Calculated properties

formula	space group	system	method	remark	result
cubic Ag7Sn	Fm-3m	neutral C at an interstitial site, 32-site supercell	DFT-r2SCAN	-	mean density of states in a window of roughly ±0.4 eV centred on EF 0.252 states/eV per atom
orthorhombic CoGa2	Cmcm	-	HISS	-	computed bandgap 0.00 eV
monoclinic SbFeO2F2	C2/c	substitutional Ti on the Sb site, 1-in-6 replacement	r2SCAN+rVV10	-	computed width of the largest electronic gap close to EF 1.481 eV; computed electronic gap between occupied and empty levels 0.000 eV
hexagonal HNiOCl(11-20) surface	P63mc	8.3-Å-thick slab	DFT-PBEsol	-	maximum local spin moment 1.536 μB
orthorhombic MgSc2In	Cmcm	substitutional Cd on the In site, 1-in-12 replacement	DFT (LDA)	-	mean density of states in a window of roughly ±0.4 eV centred on EF 0.851 states/eV per atom
orthorhombic Ca5Hg3	Fmmm	substitutional In on the Hg site (9-fold site), 1-in-12 replacement	BEEF-vdW	doubtful: it includes the strain energy of another functional's geometry	substitution energy E_sub 0.09 eV
orthorhombic Be4Fe3RuSi4	Imm2	-	DFT-r2SCAN	-	mean atomic volume 10.0 A^3/atom
tetragonal InAl2As2Sb(100) surface	I-4m2	4.2-Å-thick slab	DFT-r2SCAN	-	electron affinity (EA) 3.55 eV
AlSeO4F	P-1	neutral F interstitial, 28-atom cell	WC	-	total spin magnetic moment of the cell 1 μB; maximum local spin moment 0.571 μB
tetragonal Ti3TaRu4	P4/mmm	-	BEEF-vdW	doubtful: it includes the strain energy of another functional's geometry	E_form -0.65 eV/atom
triclinic silicon dioxide	P1	substitutional F on the O site (site 7 of 8), 1-in-16 replacement	DFT-PBEsol	doubtful	maximum local spin moment 0.301 μB
orthorhombic Ga3PAs2(010) surface	Cmc21	10.2-Å-thick slab	BEEF-vdW	-	electron affinity (EA) 4.03 eV
monoclinic AgSbSe3	C2/m	-	DFT-r2SCAN	-	mean density of states in a window of roughly ±0.2 eV centred on EF 0.511 states/eV per atom
tetragonal MgHfZrZn(110) surface	P4mm	8.7-Å-thick slab	DFT-PBEsol	-	computed bandgap 0.00 eV
tetragonal LaYO2Te	I4mm	-	r2SCAN+rVV10	-	mean atomic volume 20.5 A^3/atom
tetragonal SrCa2Au(110) surface	P4mm	10.6-Å-thick slab	r2SCAN+SOC	-	vacuum work function 2.73 eV